When ScCo2AlGa (Cmmm) (1 + 1 superlattice) is calculated with DFT-r2SCAN, the mean interatomic distance between aluminum and its 5 nearest neighbouring atoms is 2.333 angstrom.